Calculated properties

Task: estimate the ωB97M-V//ωB97X-D3(BJ) result for the gas-phase dissociation SO2Cl2 → SOCl2 + O (remark: not checked against measurements).
Answer: bond dissociation energy at 0 K 3.96 eV

Q: What does r2SCAN give for Ga on Ti's site at the coherent twin boundary through the cations on (111) in TiN (space group Fm-3m) (remark: not checked against measurements)?
A: The segregation energy (on the site nearest the fault plane, negative if bound) is 0.839 eV, the segregation energy (on the lowest site near the fault, negative if bound) is -0.111 eV and the change in the fault energy per 1% of sites (estimated for a dilute random solution) is 13.2 mJ/m².

Q: What does CCSD(T)//ωB97X-D3(BJ) give for the gas-phase dissociative electron attachment e⁻ + (COF)2 → FCO⁻ (much stretched) + FCO (parent molecule: oxalyl fluoride) (remark: not checked against measurements)?
A: The thermochemical threshold energy at 0 K is 1.27 eV.

Task: estimate the PBE0-D3(BJ) result for gaseous ZnHEt.
Answer: Zn-H distance (centre to ligand) 1.529 Å, Zn-C distance (centre to ligand) 1.939 Å, intrinsic atomic orbital charge on the central Zn 1.08 e and Bader charge on the central Zn 0.76 e

Q: What does HISS give for O vacancy decorated with 2 H atoms near the amorphous HfO2/amorphous InGaZn4O7 interface (1.8 Å into the amorphous InGaZn4O7 from interface 1) (remark: one site in one model; shallow levels aren't counted; the passivant doesn't stay bonded at the defect)?
A: The stable charge across the gap of amorphous InGaZn4O7 is 4 e.

Q: What does HSE06 give for a Ta-on-Ge substitution (Ta_Ge) in α-GeSe (space group Pnma, No. 62) (remark: spin-orbit coupling matters here, and is left out; less sure for a partly filled d or f shell; a charge may not be stable)?
A: The transition level above valence band (+3/+2) is 0.27 eV, the transition level below conduction band (+3/+2) is 1.10 eV, the transition level above valence band (+2/+1) is 0.38 eV, the transition level below conduction band (+2/+1) is 0.99 eV, the transition level above valence band (+1/0) is 0.60 eV and the transition level below conduction band (+1/0) is 0.77 eV.

Task: estimate the ωB97M-V//ωB97X-D3(BJ) result for the InH3⁻ + PH3 dissociation channel of gas-phase InH3(PH3)⁻ (a loose complex of fragments) (remark: not checked against measurements).
Answer: dissociation energy at 0 K 0.12 eV

Q: What does HSE06 on r2SCAN geometries give for an In atom (bonded to 5 O; 3.94 Å from the defect) at an O vacancy (charge 0; the missing O was bonded to 1 In, 2 Ga and 1 Zn; nearest metals Ga at 1.6 Å, In at 1.7 Å, Ga at 2.5 Å, Zn at 2.6 Å and In at 3.8 Å) in amorphous In-Ga-Zn-O (In:Ga:Zn = 1:2:1) (remark: such values missed their lab check, which had only other elements; a learned potential made the glass)?
A: The quadrupole coupling C_Q of ¹¹⁵In is 322 MHz.

Task: estimate the PBEsol ΔSCF on r2SCAN+rVV10 geometries result for a surface Al atom (bonded to 3 N, and to O of the adsorbate; level with the adsorbate-free surface's top heavy atom; Al-N 1.84 to 1.89 Å, Al-adsorbate O 1.83 Å) beside reacted acetic acid (split into C2H3O2 (on Al) and H (on N)) on bare AlN(10-10) (coverage 1.08 per nm²) (remark: its lab check passed, but had no case like this; its calibration, in a metal, may not carry over; other products may be lower).
Answer: core-level Al 2p3/2 binding energy (from the vacuum level of the adsorbate-free surface, calibrated to one measured line) 78.50 eV

Q: What does RPBE//rev-vdW-DF2 give for an adlayer of PF3 on silicon-terminated RhSi (011) of MnP prototype (lattice constants b < a < c) (1.58 nm² cell) (remark: not checked against measurements)?
A: The mean adsorption energy per adsorbate (negative if bound) (4.4 per nm²) is -0.35 eV and the mean adsorption energy per adsorbate (negative if bound) (5.1 per nm²) is -0.27 eV.

Q: What does HSE06 on r2SCAN geometries give for an In atom (with a share of the trapped electrons; neighbours O at 2.21, 2.24 and 2.26 Å; nearest metal Zn at 2.76 Å; 3.15 Å from the defect) at interstitial H (charge -1; as a hydroxyl; nearest metals In at 2.6 Å, Zn at 2.7 Å, In at 2.7 Å, Ga at 3.0 Å and Ga at 3.1 Å) in amorphous InGaZnO4 with a low mass density of 4.75 g cm⁻³ (remark: such values missed their lab check, which had only other elements; a learned potential made the glass; metals trap two of the electrons, and in HSE06 such forms are almost never as stable as charge +1)?
A: The quadrupole coupling C_Q of ¹¹⁵In is -392 MHz and the field-gradient asymmetry η is 0.77.

Task: estimate the rev-vdW-DF2 result for Pt(PF3) adsorbed on Si-terminated PtSi(011) (axes b < a < c) (remark: this method missed its lab check).
Answer: formation energy (against Pt(s), HF(g), PH3(g) and H2(g)) -2.77 eV

Q: What does rev-vdW-DF2 give for the loss of one O atom from adsorbed MoO2F2 to the Mo(111) surface, leaving MoOF2* and O*?
A: The Mo-O distance in the transition state (breaking bond) is 2.77 Å, the magnitude of the transition state's imaginary frequency (rigid slab) is 167 cm-1, the net Bader charge on the adsorbate in the transition state is -2.44 e and the zero-point correction to the forward barrier is -0.03 eV.

Task: estimate the ωB97M-V//ωB97X-D3(BJ) result for the vapor-phase conversion of SiH2I2 and Al(CH3)3 into SiH2ICH3 and Al(CH3)2I by exchange of ligands (remark: not checked against measurements).
Answer: activation enthalpy at 298 K (from separated reactants, singlet path) 68.2 kJ/mol

Q: What does ωB97X-D3(BJ) give for gaseous BH2(OSiMe3)⁺ (doublet, cation of: (trimethylsiloxy)borane)?
A: The zero-point energy is 3.662 eV.

Q: What does transition-state theory on r2SCAN+rVV10 (no better than guessing on published processes) give for the initial uptake of bis(cyclopentadienyl)dimethylhafnium with no inhibitor on natively oxidised molybdenum (modelled by amorphous MoO3 with 4.1 OH per square nanometre) against amorphous SiO2 with 4.1 OH per square nanometre (precursor at 10 Pa) (remark: this method missed its lab check on sticking probabilities; first steps on ideal surfaces, not a film's selectivity; one patch of a glass that a learned potential made; the slab has a lower form; this approach missed its lab check on selectivity; uptake on oxidised Mo may be too high)?
A: The log10 of the uptake rate on oxidised Mo over that on SiO2 (150 °C) is 0.0, the log10 of the uptake rate on oxidised Mo over that on SiO2 (250 °C) is 0.0 and the log10 of the uptake rate on oxidised Mo over that on SiO2 (350 °C) is 0.3.

Task: estimate the RPBE result for NH3 on clean Ru(10-10) (coverage 1.09 per nm², intact) (remark: the same calculation in r2SCAN+rVV10 missed its lab check).
Answer: adsorption energy (negative if bound) -0.80 eV

Task: estimate the ωB97X-D3(BJ) result for gaseous SbH2(tBu) (name: (tert-butyl)dihydridoantimony).
Answer: Sb-H distance (center to ligand) 1.706 Å, Sb-C distance (center to ligand) 2.167 Å, C-Sb-H angle 95 degrees and H-Sb-H angle 92 degrees

Task: estimate the r2SCAN on r2SCAN+rVV10 geometries result for I41/amd TiO2 (anatase) as a freestanding (112) slab 3 cation layers thick (bare) (remark: not checked against measurements; these methods wrongly put other TiO2 phases below rutile).
Answer: energy relative to the bulk rutile (P42/mnm) phase 538.3 meV per cation and energy of the crystal that it was cut from relative to the bulk rutile (P42/mnm) phase -42.5 meV per cation

Task: estimate the RPBE result for a single adatom of Cu on Co(0001) with one quarter of its top-layer sites taken by Mg (remark: the same calculation in r2SCAN+rVV10 missed its lab check on metal adatoms; the added element's arrangement is assumed).
Answer: adsorption energy from the free atom (negative if bound) -2.883 eV

Task: estimate the HSE06 result for Mn on Si's site in 4H-SiC (space group P63mc) (in its lowest form at each charge) (remark: not checked against measurements).
Answer: transition level above the valence band top at a hydrostatic volume change of -1.5% (+1/0) 1.091 eV, transition level above the valence band top at a hydrostatic volume change of +1.5% (+1/0) 1.008 eV, transition level above the valence band top at -2% biaxial strain in the (001) plane (+1/0) 0.924 eV, transition level above the valence band top at +2% biaxial strain in the (001) plane (+1/0) 0.995 eV, transition level above the valence band top at -1% strain under uniaxial stress along [100] (+1/0) 0.971 eV and transition level above the valence band top at +1% strain under uniaxial stress along [100] (+1/0) 1.019 eV

Task: estimate the PBEsol result for the jump of one solute Ag atom into a neighboring Ta vacancy in Ta (space group Im-3m) (2.86 Å jump with fractional vector 0.5, 0.5, 0.5) (remark: not checked against measurements).
Answer: energy barrier 0.94 eV

Task: estimate the DD-RSH-CAM result for a W-on-Pb substitution (W_Pb) in ordered PbZr0.5Ti0.5O3 (space group R3m, No. 160) (on the 3a site with 9 O neighbours at a mean 2.77 Å).
Answer: distance from the W atom to its nearest neighbour, O (charge +4) 1.68 Å, displacement of the W atom from the lattice site (charge +4) 1.08 Å, distance from the W atom to its nearest neighbour, O (charge +3) 1.74 Å, displacement of the W atom from the lattice site (charge +3) 0.99 Å, distance from the W atom to its nearest neighbour, O (charge +2) 1.96 Å and displacement of the W atom from the lattice site (charge +2) 0.83 Å

Task: estimate the r2SCAN result for an As-on-O substitution (As_O) in rocksalt MgO.
Answer: distance from the As atom to its nearest neighbour, O (charge +5) 1.76 Å, displacement of the As atom from the lattice site (charge +5) 1.39 Å, distance from the As atom to its nearest neighbour, O (charge +4) 1.79 Å, displacement of the As atom from the lattice site (charge +4) 1.48 Å, distance from the As atom to its nearest neighbour, O (charge +3) 1.86 Å and displacement of the As atom from the lattice site (charge +3) 1.41 Å